Calculated properties

Q: What does DFT-r2SCAN give for Y at the Cu(111)/α-Al<sub>2</sub>O<sub>3</sub>(0001) coincidence interface with Al-terminated α-Al<sub>2</sub>O<sub>3</sub> (substituting at the Cu site of greatest compression, areal density one solute per 0.72 nm², 13:4 cell matching, rotation angle 13.9°, Al<sub>2</sub>O<sub>3</sub> in-plane strains of -4.2% and -4.2%) (remark: not checked against measurements; an idealized interface, with no sites tried inside the Al2O3; the cell's two interfaces act on each other across the thin layer; a lower, rearranged form isn't counted)?
A: The solute segregation energy, referenced to a substitutional site in bulk Cu (negative values favour segregation) is -2.83 eV.

Task: estimate the DFT-r2SCAN result for Zr at the Σ9 (114)[1-10] symmetric tilt grain boundary in fcc Cu (substituting for Cu on the boundary plane, one solute atom per 1.08 nm²) (remark: this method missed its lab check).
Answer: solute segregation energy, referenced to a substitutional site in bulk Cu (negative values favour segregation) -0.04 eV

Task: estimate the DFT-PBEsol result for Ag impurity at the coincidence interface of (111)-oriented Cu and (110)-oriented W (area per solute 1.11 nm², surface cell ratio 10:8, relative rotation 5.3°, residual W strain -0.3% / -2.3%) (remark: not checked against measurements; an idealized interface, with no sites tried inside the W).
Answer: energy change on moving the solute from a substitutional site in bulk Cu to the most stable segregation site -0.07 eV